With r2SCAN, we obtain for a (010)-oriented surface of AgCdInS3 (Cm, No. 8) (d_slab = 4.1 Å) an EA of 3.92 eV.

Calculations on the (110) surface of half-Heusler MgPdSb (F-43m) (11.1 Å film) with PBEsol yield a specific surface energy of 0.98 J m⁻².

With PBEsol, we obtain for a (0001)-oriented surface of Ba3SrPt3 (R-3, No. 148) (d_slab = 12.0 Å) a mean density of states in a window of roughly ±0.2 eV centred on E_F of 0.487 states/eV per atom.

Calculations on substitutional Ga on the Al site (Ga_Al) in CsCl-type FeAl (on 1 of 16 sublattice sites) with PBEsol+DMFT yield a maximum dynamically screened moment of a d shell in the paramagnetic state of 0.968 μ_B and an instantaneous d-shell moment (maximum over sites) of 1.895 μ_B.

With r2SCAN, we obtain for substitutional Fe on the Co site (Fe_Co) (site 3 of 3) in IrCo7Si8 (R3, No. 146) (on 1 of 14 sublattice sites) a mean density of states in a window of roughly ±0.4 eV centred on E_F of 0.471 states/eV per atom.

With WC, we obtain for Ru3Rh2CoAl6 (Immm, No. 71) a mean density of states in a window of roughly ±0.4 eV centred on E_F of 0.509 states/eV per atom.

With PET-OMat-S (machine-learned potential), we obtain for MoCS (Cmc21, No. 36) (remark: without LO-TO splitting) an ω_max(Γ) of 732 cm^-1.

Calculations on MoRh4Pt4 (I4/mmm, No. 139) with PBEsol yield a mean density of states in a window of roughly ±0.4 eV centred on E_F of 0.965 states/eV per atom.

With r²SCAN+D3(BJ)-ATM, we obtain for Y6GaTe5 (C2/m) a mean density of states in a window of roughly ±0.4 eV centred on E_F of 0.420 states/eV per atom.

With SevenNet-0 (machine-learned potential), we obtain for Sc4S5Se (C2/m, No. 12) a lowest q = 0 optical phonon frequency ν_opt (minus sign if imaginary) of 81.41 cm^-1.

With PBEsol, we obtain for a (11-20)-oriented surface of Ir2Co3Ag (P3m1, No. 156) (d_slab = 4.0 Å) a calculated energy band gap of 0.00 eV.

With HSE06, we obtain for Nb2Ta3Al (R-3m) a mean density of states in a window of roughly ±0.4 eV centred on E_F of 0.721 states/eV per atom.